Formula  Space group  Theory  Result
Sr2Au2BiP  P-6m2  r2SCAN+rVV10  Sr 4d projected DOS at the Fermi level (states/eV per Sr atom) 0.026; Au 5d projected DOS at the Fermi level (states/eV per Au atom) 0.015; Bi 6s projected DOS at the Fermi level (states/eV per Bi atom) 0.00; Bi 6p projected DOS at the Fermi level (states/eV per Bi atom) 0.074; P 3p projected DOS at the Fermi level (states/eV per P atom) 0.048
In8IrYb2  P4/mmm  DFT (r2SCAN)  Yb 5d projected DOS at the Fermi level (states/eV per Yb atom) 0.40; Yb 4f projected DOS at the Fermi level (states/eV per Yb atom) 0.47; Ir 5d projected DOS at the Fermi level (states/eV per Ir atom) 0.29; In 5s projected DOS at the Fermi level (states/eV per In atom) 0.040; In 5p projected DOS at the Fermi level (states/eV per In atom) 0.21
Ba2AgBi3  Pmm2  r2SCAN+rVV10  Ba 5d projected DOS at the Fermi level (states/eV per Ba atom) 0.27; Ag 4d projected DOS at the Fermi level (states/eV per Ag atom) 0.029; Bi 6s projected DOS at the Fermi level (states/eV per Bi atom) 0.034; Bi 6p projected DOS at the Fermi level (states/eV per Bi atom) 0.37
La3Pt4As2  C2/m  DFT (r2SCAN)  La 5d projected DOS at the Fermi level (states/eV per La atom) 0.31; La 4f projected DOS at the Fermi level (states/eV per La atom) 0.062; Pt 5d projected DOS at the Fermi level (states/eV per Pt atom) 0.23; As 4s projected DOS at the Fermi level (states/eV per As atom) 0.027; As 4p projected DOS at the Fermi level (states/eV per As atom) 0.25
S2Sc3Se  Immm  DFT (r2SCAN)  Sc 3d projected DOS at the Fermi level (states/eV per Sc atom) 0.91; Se 4p projected DOS at the Fermi level (states/eV per Se atom) 0.070; S 3p projected DOS at the Fermi level (states/eV per S atom) 0.059
Co3Ga4Ru  Pmmm  DFT (r2SCAN)  Co 3d projected DOS at the Fermi level (states/eV per Co atom) 0.39; Ru 4d projected DOS at the Fermi level (states/eV per Ru atom) 0.34; Ga 4s projected DOS at the Fermi level (states/eV per Ga atom) 0.007; Ga 4p projected DOS at the Fermi level (states/eV per Ga atom) 0.087
Cu8GaMg3  R3m  DFT (r2SCAN)  Cu 3d projected DOS at the Fermi level (states/eV per Cu atom) 0.12; Ga 4s projected DOS at the Fermi level (states/eV per Ga atom) 0.077; Ga 4p projected DOS at the Fermi level (states/eV per Ga atom) 0.94
N2PtTi3  P6_3/mmc  DFT (r2SCAN)  Pt 5d projected DOS at the Fermi level (states/eV per Pt atom) 0.30; Ti 3d projected DOS at the Fermi level (states/eV per Ti atom) 0.65; N 2p projected DOS at the Fermi level (states/eV per N atom) 0.075
Ce2Ir5B4  Fmmm  DFT (r2SCAN)  Ce 5d projected DOS at the Fermi level (states/eV per Ce atom) 0.42; Ce 4f projected DOS at the Fermi level (states/eV per Ce atom) 1.67; Ir 5d projected DOS at the Fermi level (states/eV per Ir atom) 0.15; B 2p projected DOS at the Fermi level (states/eV per B atom) 0.095
RhPd2Pt9  P4/mmm  DFT (r2SCAN)  Rh 4d projected DOS at the Fermi level (states/eV per Rh atom) 1.75; Pd 4d projected DOS at the Fermi level (states/eV per Pd atom) 1.46; Pt 5d projected DOS at the Fermi level (states/eV per Pt atom) 1.42
CeRu2CP  Cmcm  DFT (r2SCAN)  Ce 5d projected DOS at the Fermi level (states/eV per Ce atom) 0.22; Ce 4f projected DOS at the Fermi level (states/eV per Ce atom) 0.77; Ru 4d projected DOS at the Fermi level (states/eV per Ru atom) 0.41; C 2p projected DOS at the Fermi level (states/eV per C atom) 0.11; P 3p projected DOS at the Fermi level (states/eV per P atom) 0.070
Ge6La2Sr  P6/mmm  DFT (r2SCAN)  Sr 4d projected DOS at the Fermi level (states/eV per Sr atom) 0.30; La 5d projected DOS at the Fermi level (states/eV per La atom) 0.56; La 4f projected DOS at the Fermi level (states/eV per La atom) 0.17; Ge 4s projected DOS at the Fermi level (states/eV per Ge atom) 0.12; Ge 4p projected DOS at the Fermi level (states/eV per Ge atom) 0.33
Ge2La6SiTe3  C2/m  r2SCAN+rVV10  La 5d projected DOS at the Fermi level (states/eV per La atom) 0.076; La 4f projected DOS at the Fermi level (states/eV per La atom) 0.018; Ge 4s projected DOS at the Fermi level (states/eV per Ge atom) 0.00; Ge 4p projected DOS at the Fermi level (states/eV per Ge atom) 0.14; Si 3p projected DOS at the Fermi level (states/eV per Si atom) 0.12; Te 5s projected DOS at the Fermi level (states/eV per Te atom) 0.00
AsGe3Rh4  Pm  DFT (r2SCAN)  Rh 4d projected DOS at the Fermi level (states/eV per Rh atom) 0.31; Ge 4s projected DOS at the Fermi level (states/eV per Ge atom) 0.027; Ge 4p projected DOS at the Fermi level (states/eV per Ge atom) 0.19; As 4s projected DOS at the Fermi level (states/eV per As atom) 0.024; As 4p projected DOS at the Fermi level (states/eV per As atom) 0.18
Hf2TiZn3  P4/mmm  DFT (r2SCAN)  Hf 5d projected DOS at the Fermi level (states/eV per Hf atom) 0.36; Ti 3d projected DOS at the Fermi level (states/eV per Ti atom) 0.53; Zn 3d projected DOS at the Fermi level (states/eV per Zn atom) 0.007
As2Pd8Te  C2/m  DFT (r2SCAN)  Pd 4d projected DOS at the Fermi level (states/eV per Pd atom) 0.28; As 4s projected DOS at the Fermi level (states/eV per As atom) 0.071; As 4p projected DOS at the Fermi level (states/eV per As atom) 0.40; Te 5s projected DOS at the Fermi level (states/eV per Te atom) 0.10; Te 5p projected DOS at the Fermi level (states/eV per Te atom) 0.48
AuInMg  F-43m  DFT (r2SCAN)  Au 5d projected DOS at the Fermi level (states/eV per Au atom) 0.067; In 5s projected DOS at the Fermi level (states/eV per In atom) 0.077; In 5p projected DOS at the Fermi level (states/eV per In atom) 0.72
Ag5Ba2Zn5  Pmmm  DFT (r2SCAN)  Ba 5d projected DOS at the Fermi level (states/eV per Ba atom) 1.03; Ag 4d projected DOS at the Fermi level (states/eV per Ag atom) 0.043; Zn 3d projected DOS at the Fermi level (states/eV per Zn atom) 0.006
CuGaHfRh  F-43m  DFT (r2SCAN)  Hf 5d projected DOS at the Fermi level (states/eV per Hf atom) 0.89; Rh 4d projected DOS at the Fermi level (states/eV per Rh atom) 0.45; Cu 3d projected DOS at the Fermi level (states/eV per Cu atom) 0.22; Ga 4s projected DOS at the Fermi level (states/eV per Ga atom) 0.029; Ga 4p projected DOS at the Fermi level (states/eV per Ga atom) 0.41
NS3Sc8Se3  R-3m  DFT (r2SCAN)  Sc 3d projected DOS at the Fermi level (states/eV per Sc atom) 0.64; N 2p projected DOS at the Fermi level (states/eV per N atom) 0.014; Se 4p projected DOS at the Fermi level (states/eV per Se atom) 0.044; S 3p projected DOS at the Fermi level (states/eV per S atom) 0.042
CuIn2Pd9  P4/mmm  DFT (r2SCAN)  Pd 4d projected DOS at the Fermi level (states/eV per Pd atom) 0.82; Cu 3d projected DOS at the Fermi level (states/eV per Cu atom) 0.27; In 5s projected DOS at the Fermi level (states/eV per In atom) 0.17; In 5p projected DOS at the Fermi level (states/eV per In atom) 0.19
Cu2Ni5Sb  I4/mmm  DFT (r2SCAN)  Ni 3d projected DOS at the Fermi level (states/eV per Ni atom) 0.75; Cu 3d projected DOS at the Fermi level (states/eV per Cu atom) 0.19; Sb 5s projected DOS at the Fermi level (states/eV per Sb atom) 0.023; Sb 5p projected DOS at the Fermi level (states/eV per Sb atom) 0.36
B6GdNi12  R-3m  DFT (r2SCAN)  Gd 5d projected DOS at the Fermi level (states/eV per Gd atom) 0.40; Gd 4f projected DOS at the Fermi level (states/eV per Gd atom) 0.031; Ni 3d projected DOS at the Fermi level (states/eV per Ni atom) 0.51; B 2p projected DOS at the Fermi level (states/eV per B atom) 0.28
AuCa2Sn  Amm2  DFT (r2SCAN)  Ca 3d projected DOS at the Fermi level (states/eV per Ca atom) 0.27; Au 5d projected DOS at the Fermi level (states/eV per Au atom) 0.032; Sn 5s projected DOS at the Fermi level (states/eV per Sn atom) 0.016; Sn 5p projected DOS at the Fermi level (states/eV per Sn atom) 0.54
Co2Ga2Ir2MnTi  P-4m2  DFT (r2SCAN)  Ti 3d projected DOS at the Fermi level (states/eV per Ti atom) 0.24; Mn 3d projected DOS at the Fermi level (states/eV per Mn atom) 0.22; Co 3d projected DOS at the Fermi level (states/eV per Co atom) 0.26; Ir 5d projected DOS at the Fermi level (states/eV per Ir atom) 0.17; Ga 4s projected DOS at the Fermi level (states/eV per Ga atom) 0.009; Ga 4p projected DOS at the Fermi level (states/eV per Ga atom) 0.11
Ga5Y2Zn3  Ibam  DFT (r2SCAN)  Y 4d projected DOS at the Fermi level (states/eV per Y atom) 0.45; Zn 3d projected DOS at the Fermi level (states/eV per Zn atom) 0.011; Ga 4s projected DOS at the Fermi level (states/eV per Ga atom) 0.061; Ga 4p projected DOS at the Fermi level (states/eV per Ga atom) 0.17
Al8Mo2W  C2/m  DFT (r2SCAN)  W 5d projected DOS at the Fermi level (states/eV per W atom) 0.048; Mo 4d projected DOS at the Fermi level (states/eV per Mo atom) 0.11; Al 3p projected DOS at the Fermi level (states/eV per Al atom) 0.022
LaAuIn4  Cmcm  DFT (r2SCAN)  La 5d projected DOS at the Fermi level (states/eV per La atom) 0.58; La 4f projected DOS at the Fermi level (states/eV per La atom) 0.15; Au 5d projected DOS at the Fermi level (states/eV per Au atom) 0.079; In 5s projected DOS at the Fermi level (states/eV per In atom) 0.098; In 5p projected DOS at the Fermi level (states/eV per In atom) 0.24
LaBiSe  I4/mmm  r2SCAN+rVV10  La 5d projected DOS at the Fermi level (states/eV per La atom) 0.090; La 4f projected DOS at the Fermi level (states/eV per La atom) 0.011; Bi 6s projected DOS at the Fermi level (states/eV per Bi atom) 0.016; Bi 6p projected DOS at the Fermi level (states/eV per Bi atom) 0.12; Se 4p projected DOS at the Fermi level (states/eV per Se atom) 0.008
AgSc2  Pnma  DFT (r2SCAN)  Sc 3d projected DOS at the Fermi level (states/eV per Sc atom) 0.83; Ag 4d projected DOS at the Fermi level (states/eV per Ag atom) 0.047
MnAl  Pmma  DFT (r2SCAN)  Mn 3d projected DOS at the Fermi level (states/eV per Mn atom) 0.69; Al 3p projected DOS at the Fermi level (states/eV per Al atom) 0.13
Al3GaNi6  P2_1/m  DFT (r2SCAN)  Ni 3d projected DOS at the Fermi level (states/eV per Ni atom) 0.62; Ga 4s projected DOS at the Fermi level (states/eV per Ga atom) 0.052; Ga 4p projected DOS at the Fermi level (states/eV per Ga atom) 0.28; Al 3p projected DOS at the Fermi level (states/eV per Al atom) 0.24